Calculated properties

SrPdPt2O6 [Cmmm] by HSE06 -> mean atomic volume 12.1 Å³/atom
orthorhombic CdGePAs [I212121] by r2SCAN -> mass density 5.067 g/cm^3, mean distance to the closest neighbouring atom 2.429 angstrom, cell parameter a 5.825 angstrom, lattice parameter b 5.908 angstrom, cell parameter along the c axis 11.08 angstrom, avg. NN distance at the Ge site (4 neighbors) 2.391 angstrom
IrCoGeSi [Pmn21] by r2SCAN -> near-Fermi-level density of states (DOS, window half-width ≈ 0.2 eV) 0.504 states/eV per atom
coesite (silica), +1% biaxial strain in the (010) plane by Vashishta (force field) -> total energy per atom referenced to zero strain 0.706 meV/atom, average in-plane normal stress (+ tensile, − compressive) 0.956 GPa